DFT results

When H4 Mg1 Pt1 in Immm is calculated with SevenNet-0 (machine-learned potential) (remark: doubtful: it relaxed to a cell whose proportions differ from the given one's by over 8%), the lowest optical phonon at the zone centre (negative if imaginary) is 139.9 cm⁻¹.

When As1 Ga1 S1 Zn1 in R3m is calculated with PBEsol, the lowest optical phonon at the zone centre (negative if imaginary) is 63.55 cm⁻¹, the mean lattice thermal conductivity at 300 K is 20.44 W/(m K), the lattice thermal conductivity across the c axis at 300 K is 21.07 W/(m K) and the mean lattice thermal conductivity at 300 K with a single isotope of each element is 21.00 W/(m K).

When Ge1 Si4 Sn3 in P2 is calculated with r2SCAN+rVV10, the energy of formation is 0.14 eV/atom.

We ran MACE-MPA-0+D3(BJ) (machine-learned potential) on wurtzite CdSe in P6<sub>3</sub>mc (ε_[1-100] = -1%, uniaxial) and found that its energy relative to the unstrained cell is 0.285 meV/atom and its uniaxial stress, positive in tension is -0.313 GPa.

We ran PET-MAD-S 1.6 (machine-learned potential) on As1 S2 Sc1 in P1 and found that its lowest optical phonon at the zone centre (negative if imaginary) is 69.73 cm⁻¹.

We ran r2SCAN on Au2 Pd3 Sr1 in P6/mmm and found that its energy of formation is -0.53 eV/atom.

When B2 S3 in Cmc2<sub>1</sub> (+1% uniaxial deformation along [100], cell otherwise fixed) is calculated with SevenNet-0 (machine-learned potential), the energy relative to the unstrained cell is 0.520 meV/atom and the uniaxial stress, positive in tension is 1.084 GPa.

We ran PBEsol on Ge1 In1 La2 in P4/mmm and found that its calculated band gap is 0.00 eV.

We ran r2SCAN on KCaBiI6 in P312 (+1.6% biaxial strain in the (0001) plane) and found that its energy relative to the unstrained cell is 1.737 meV/atom and its mean in-plane stress, positive in tension is 0.374 GPa.

When Bi1 S6 Sb3 in Cm (at 1 GPa) is calculated with PET-OMAD-S+D3(BJ) (machine-learned potential), the volume is 22.7 Å³/atom.

When Al1 Cu4 Ga1 S6 in Cm (ε<sub>biax</sub> = +2.4% in the (001) plane) is calculated with PBEsol, the volume is 18.3 Å³/atom.

When IrCu5 in R32 is calculated with r2SCAN, the density of states within about 0.2 eV of the Fermi level is 0.441 states/eV per atom, the Drude plasma energy (mean over directions) is 4.185 eV, the Drude plasma energy (in the basal plane) is 4.374 eV, the Drude plasma energy (along c) is 3.778 eV, the resistivity times mean free path, ρλ (mean over directions) is 13.41 10⁻¹⁶ Ω m² and the resistivity times mean free path, ρλ (in the basal plane) is 12.66 10⁻¹⁶ Ω m².

We ran HSE12 on Ga3As2Sb in Cm and found that its calculated smallest direct gap is 0.650 eV.

When SrPb3Te4 in Cmmm is calculated with mBJ (remark: doubtful), the hole mass (harmonic mean over directions) is 0.170 m_e.

We ran PET-OMat-S (machine-learned potential) on Al1 Mn1 Ni1 Ti1 in F-43m and found that its longitudinal speed of sound in a polycrystal is 6.949 km/s, its transverse speed of sound in a polycrystal is 3.808 km/s and its elastic Debye temperature is 543.3 K.

When LuScB2O6 in R-3 (on the lattice of LuAlB2O6) is calculated with HSE06, the calculated smallest direct gap is 7.034 eV.